First-principles data

1. coherent epitaxial Co film on Pd(100): rev-vdW-DF2 (remark: the same calculation in r2SCAN+rVV10 missed its lab check on wetting) wetting energy per atom for monolayer 1 (relative to unstrained bulk metal, negative if wetting is favorable) 0.54 eV, per-atom energy of added monolayer 2 with the unstrained bulk metal as zero -0.04 eV, per-atom energy of added monolayer 3 with the unstrained bulk metal as zero 0.20 eV, γ(1 ML/substrate) − γ(bare substrate), with μ_metal = E_bulk 1.12 J/m², average energy per atom to desorb the whole first monolayer as free atoms 4.63 eV, energy per atom for the first ML to go subsurface, under the outermost substrate layer -0.60 eV
2. coherent Ni/TaC(100) film-substrate system, with Ni strained to the bare substrate: RPBE (remark: the same calculation in r2SCAN+rVV10 missed its lab check on wetting) wetting energy per atom for monolayer 1 (relative to unstrained bulk metal, negative if wetting is favorable) 0.62 eV, per-atom energy of added monolayer 2 with the unstrained bulk metal as zero 0.07 eV, per-atom energy of added monolayer 3 with the unstrained bulk metal as zero 0.04 eV, γ(1 ML/substrate) − γ(bare substrate), with μ_metal = E_bulk 1.00 J/m², average energy per atom to desorb the whole first monolayer as free atoms 3.52 eV
3. coherent epitaxial V film on Pd(100): r²SCAN+rVV10 (remark: this method missed its lab check on wetting; the slab's magnetism may be an artefact) wetting energy per atom for monolayer 1 (relative to unstrained bulk metal, negative if wetting is favorable) 0.06 eV, per-atom energy of added monolayer 2 with the unstrained bulk metal as zero -0.11 eV, per-atom energy of added monolayer 3 with the unstrained bulk metal as zero 0.26 eV, γ(1 ML/substrate) − γ(bare substrate), with μ_metal = E_bulk 0.13 J/m², average energy per atom to desorb the whole first monolayer as free atoms 4.85 eV, energy per atom for the first ML to go subsurface, under the outermost substrate layer -1.08 eV
4. coherent epitaxial Mo film on Au(111): rev-vdW-DF2 (remark: the same calculation in r2SCAN+rVV10 missed its lab check on wetting) wetting energy per atom for monolayer 1 (relative to unstrained bulk metal, negative if wetting is favorable) 1.58 eV, per-atom energy of added monolayer 2 with the unstrained bulk metal as zero -0.23 eV, per-atom energy of added monolayer 3 with the unstrained bulk metal as zero 0.46 eV, γ(1 ML/substrate) − γ(bare substrate), with μ_metal = E_bulk 3.42 J/m², average energy per atom to desorb the whole first monolayer as free atoms 5.18 eV, energy per atom for the first ML to go subsurface, under the outermost substrate layer -0.83 eV
5. coherent epitaxial Rh film on Pt(100): rev-vdW-DF2 (remark: the same calculation in r2SCAN+rVV10 missed its lab check on wetting) wetting energy per atom for monolayer 1 (relative to unstrained bulk metal, negative if wetting is favorable) 0.32 eV, per-atom energy of added monolayer 2 with the unstrained bulk metal as zero -0.04 eV, per-atom energy of added monolayer 3 with the unstrained bulk metal as zero 0.04 eV, γ(1 ML/substrate) − γ(bare substrate), with μ_metal = E_bulk 0.65 J/m², average energy per atom to desorb the whole first monolayer as free atoms 5.79 eV, energy per atom for the first ML to go subsurface, under the outermost substrate layer -0.42 eV
6. coherent epitaxial Nb film on Zr(0001): rev-vdW-DF2 (remark: the same calculation in r2SCAN+rVV10 missed its lab check on wetting) wetting energy per atom for monolayer 1 (relative to unstrained bulk metal, negative if wetting is favorable) 0.78 eV, per-atom energy of added monolayer 2 with the unstrained bulk metal as zero -0.05 eV, per-atom energy of added monolayer 3 with the unstrained bulk metal as zero 0.27 eV, γ(1 ML/substrate) − γ(bare substrate), with μ_metal = E_bulk 1.41 J/m², energy per atom for the first ML to go subsurface, under the outermost substrate layer -0.45 eV
7. pseudomorphic Co on monolayer h-BN: rev-vdW-DF2 (remark: the same calculation in r2SCAN+rVV10 missed its lab check on wetting) wetting energy per atom for monolayer 1 (relative to unstrained bulk metal, negative if wetting is favorable) 1.63 eV, per-atom energy of added monolayer 2 with the unstrained bulk metal as zero -0.29 eV, per-atom energy of added monolayer 3 with the unstrained bulk metal as zero 0.05 eV, γ(1 ML/substrate) − γ(bare substrate), with μ_metal = E_bulk 4.78 J/m², average energy per atom to desorb the whole first monolayer as free atoms 3.54 eV
8. coherent epitaxial Co film on Ir(110): rev-vdW-DF2 (remark: the same calculation in r2SCAN+rVV10 missed its lab check on wetting) wetting energy per atom for monolayer 1 (relative to unstrained bulk metal, negative if wetting is favorable) -0.28 eV, per-atom energy of added monolayer 2 with the unstrained bulk metal as zero 0.32 eV, γ(1 ML/substrate) − γ(bare substrate), with μ_metal = E_bulk -0.42 J/m², average energy per atom to desorb the whole first monolayer as free atoms 5.45 eV, energy per atom for the first ML to go subsurface, under the outermost substrate layer 0.47 eV
9. pseudomorphic Pd on Os(0001): r²SCAN+rVV10 (remark: this method missed its lab check on wetting; this method wrongly makes the bulk metal magnetic) wetting energy per atom for monolayer 1 (relative to unstrained bulk metal, negative if wetting is favorable) -0.56 eV, per-atom energy of added monolayer 2 with the unstrained bulk metal as zero -0.05 eV, per-atom energy of added monolayer 3 with the unstrained bulk metal as zero 0.06 eV, γ(1 ML/substrate) − γ(bare substrate), with μ_metal = E_bulk -1.38 J/m²
10. coherent epitaxial Hf film on Nb(100): r²SCAN+rVV10 (remark: this method missed its lab check on wetting) wetting energy per atom for monolayer 1 (relative to unstrained bulk metal, negative if wetting is favorable) -0.54 eV, per-atom energy of added monolayer 2 with the unstrained bulk metal as zero 0.25 eV, per-atom energy of added monolayer 3 with the unstrained bulk metal as zero 0.09 eV, γ(1 ML/substrate) − γ(bare substrate), with μ_metal = E_bulk -0.79 J/m², average energy per atom to desorb the whole first monolayer as free atoms 7.22 eV, energy per atom for the first ML to go subsurface, under the outermost substrate layer 0.89 eV
11. pseudomorphic Re on clean Ta-terminated θ-TaN(0001): DFT-PBEsol (remark: the same calculation in r2SCAN+rVV10 missed its lab check on wetting) wetting energy per atom for monolayer 1 (relative to unstrained bulk metal, negative if wetting is favorable) 0.34 eV, per-atom energy of added monolayer 2 with the unstrained bulk metal as zero -0.05 eV, per-atom energy of added monolayer 3 with the unstrained bulk metal as zero 0.33 eV, γ(1 ML/substrate) − γ(bare substrate), with μ_metal = E_bulk 0.72 J/m², average energy per atom to desorb the whole first monolayer as free atoms 8.45 eV
12. pseudomorphic Os on Fe(100): r²SCAN+rVV10 (remark: this method missed its lab check on wetting) wetting energy per atom for monolayer 1 (relative to unstrained bulk metal, negative if wetting is favorable) 0.89 eV, per-atom energy of added monolayer 2 with the unstrained bulk metal as zero 0.34 eV, per-atom energy of added monolayer 3 with the unstrained bulk metal as zero 0.48 eV, γ(1 ML/substrate) − γ(bare substrate), with μ_metal = E_bulk 1.74 J/m², average energy per atom to desorb the whole first monolayer as free atoms 7.68 eV, energy per atom for the first ML to go subsurface, under the outermost substrate layer -0.45 eV
13. coherent epitaxial Ti film on Al(110): rev-vdW-DF2 (remark: the same calculation in r2SCAN+rVV10 missed its lab check on wetting) wetting energy per atom for monolayer 1 (relative to unstrained bulk metal, negative if wetting is favorable) 0.43 eV, per-atom energy of added monolayer 2 with the unstrained bulk metal as zero -0.13 eV, per-atom energy of added monolayer 3 with the unstrained bulk metal as zero 0.03 eV, γ(1 ML/substrate) − γ(bare substrate), with μ_metal = E_bulk 0.60 J/m², average energy per atom to desorb the whole first monolayer as free atoms 4.95 eV, energy per atom for the first ML to go subsurface, under the outermost substrate layer -1.11 eV
14. pseudomorphic Fe on Pd(100): rev-vdW-DF2 (remark: the same calculation in r2SCAN+rVV10 missed its lab check on wetting) wetting energy per atom for monolayer 1 (relative to unstrained bulk metal, negative if wetting is favorable) 0.34 eV, per-atom energy of added monolayer 2 with the unstrained bulk metal as zero 0.06 eV, per-atom energy of added monolayer 3 with the unstrained bulk metal as zero -0.01 eV, γ(1 ML/substrate) − γ(bare substrate), with μ_metal = E_bulk 0.71 J/m², average energy per atom to desorb the whole first monolayer as free atoms 4.69 eV, energy per atom for the first ML to go subsurface, under the outermost substrate layer -0.79 eV
15. coherent epitaxial Ru film on Cu(100): DFT-PBEsol (remark: the same calculation in r2SCAN+rVV10 missed its lab check on wetting) wetting energy per atom for monolayer 1 (relative to unstrained bulk metal, negative if wetting is favorable) 1.02 eV, per-atom energy of added monolayer 2 with the unstrained bulk metal as zero 0.42 eV, per-atom energy of added monolayer 3 with the unstrained bulk metal as zero 0.32 eV, γ(1 ML/substrate) − γ(bare substrate), with μ_metal = E_bulk 2.57 J/m², average energy per atom to desorb the whole first monolayer as free atoms 6.75 eV, energy per atom for the first ML to go subsurface, under the outermost substrate layer -0.24 eV
16. pseudomorphic Ir on Pt(111): rev-vdW-DF2 (remark: the same calculation in r2SCAN+rVV10 missed its lab check on wetting) wetting energy per atom for monolayer 1 (relative to unstrained bulk metal, negative if wetting is favorable) 0.56 eV, per-atom energy of added monolayer 2 with the unstrained bulk metal as zero -0.08 eV, per-atom energy of added monolayer 3 with the unstrained bulk metal as zero 0.00 eV, γ(1 ML/substrate) − γ(bare substrate), with μ_metal = E_bulk 1.33 J/m², average energy per atom to desorb the whole first monolayer as free atoms 7.15 eV, energy per atom for the first ML to go subsurface, under the outermost substrate layer -0.40 eV
17. pseudomorphic Rh on Ta(110): r²SCAN+rVV10 (remark: this method missed its lab check on wetting) wetting energy per atom for monolayer 1 (relative to unstrained bulk metal, negative if wetting is favorable) -0.83 eV, per-atom energy of added monolayer 2 with the unstrained bulk metal as zero 0.72 eV, per-atom energy of added monolayer 3 with the unstrained bulk metal as zero 0.24 eV, γ(1 ML/substrate) − γ(bare substrate), with μ_metal = E_bulk -1.74 J/m², average energy per atom to desorb the whole first monolayer as free atoms 6.62 eV, energy per atom for the first ML to go subsurface, under the outermost substrate layer 0.37 eV
18. coherent epitaxial Ni film on Pd(100): rev-vdW-DF2 (remark: the same calculation in r2SCAN+rVV10 missed its lab check on wetting) wetting energy per atom for monolayer 1 (relative to unstrained bulk metal, negative if wetting is favorable) 0.34 eV, per-atom energy of added monolayer 2 with the unstrained bulk metal as zero 0.05 eV, per-atom energy of added monolayer 3 with the unstrained bulk metal as zero 0.13 eV, γ(1 ML/substrate) − γ(bare substrate), with μ_metal = E_bulk 0.71 J/m², energy per atom for the first ML to go subsurface, under the outermost substrate layer -0.39 eV
19. coherent epitaxial Cu film on Ni(100): rev-vdW-DF2 (remark: the same calculation in r2SCAN+rVV10 missed its lab check on wetting) wetting energy per atom for monolayer 1 (relative to unstrained bulk metal, negative if wetting is favorable) -0.26 eV, γ(1 ML/substrate) − γ(bare substrate), with μ_metal = E_bulk -0.67 J/m², average energy per atom to desorb the whole first monolayer as free atoms 3.85 eV, energy per atom for the first ML to go subsurface, under the outermost substrate layer 0.41 eV
20. coherent epitaxial Mo film on Zn(0001): RPBE (remark: the same calculation in r2SCAN+rVV10 missed its lab check on wetting) wetting energy per atom for monolayer 1 (relative to unstrained bulk metal, negative if wetting is favorable) 1.33 eV, γ(1 ML/substrate) − γ(bare substrate), with μ_metal = E_bulk 3.44 J/m², average energy per atom to desorb the whole first monolayer as free atoms 4.32 eV, energy per atom for the first ML to go subsurface, under the outermost substrate layer -0.56 eV
21. pseudomorphic Ru on bare cubic TaN(100): RPBE (remark: the same calculation in r2SCAN+rVV10 missed its lab check on wetting; depends on the slab's thickness, as the crystal is unstable; includes a change of the substrate itself; a soft, vacancy-free slab, unlike the real crystal; the slab's layers can slide, which moves energies by 0.2 eV) wetting energy per atom for monolayer 1 (relative to unstrained bulk metal, negative if wetting is favorable) 0.77 eV, γ(1 ML/substrate) − γ(bare substrate), with μ_metal = E_bulk 1.28 J/m², average energy per atom to desorb the whole first monolayer as free atoms 5.20 eV
22. coherent epitaxial Os film on Nb(100): RPBE (remark: the same calculation in r2SCAN+rVV10 missed its lab check on wetting) wetting energy per atom for monolayer 1 (relative to unstrained bulk metal, negative if wetting is favorable) -0.11 eV, per-atom energy of added monolayer 2 with the unstrained bulk metal as zero 0.96 eV, per-atom energy of added monolayer 3 with the unstrained bulk metal as zero 0.94 eV, γ(1 ML/substrate) − γ(bare substrate), with μ_metal = E_bulk -0.15 J/m², average energy per atom to desorb the whole first monolayer as free atoms 7.70 eV, energy per atom for the first ML to go subsurface, under the outermost substrate layer -0.09 eV
23. coherent epitaxial Ru film on Os(0001): RPBE (remark: the same calculation in r2SCAN+rVV10 missed its lab check on wetting) wetting energy per atom for monolayer 1 (relative to unstrained bulk metal, negative if wetting is favorable) -0.16 eV, per-atom energy of added monolayer 2 with the unstrained bulk metal as zero 0.03 eV, per-atom energy of added monolayer 3 with the unstrained bulk metal as zero -0.02 eV, γ(1 ML/substrate) − γ(bare substrate), with μ_metal = E_bulk -0.40 J/m², average energy per atom to desorb the whole first monolayer as free atoms 6.14 eV, energy per atom for the first ML to go subsurface, under the outermost substrate layer 0.16 eV
24. pseudomorphic Rh on Fe(110): r²SCAN+rVV10 (remark: this method missed its lab check on wetting) wetting energy per atom for monolayer 1 (relative to unstrained bulk metal, negative if wetting is favorable) -0.10 eV, per-atom energy of added monolayer 2 with the unstrained bulk metal as zero 0.59 eV, per-atom energy of added monolayer 3 with the unstrained bulk metal as zero 0.39 eV, γ(1 ML/substrate) − γ(bare substrate), with μ_metal = E_bulk -0.28 J/m², average energy per atom to desorb the whole first monolayer as free atoms 5.89 eV, energy per atom for the first ML to go subsurface, under the outermost substrate layer 0.24 eV